formula, symmetry, theory, lowest zone-center optical phonon frequency (negative if imaginary) [cm⁻¹]
ZrSi₂, Cmcm, HSE06, 157.7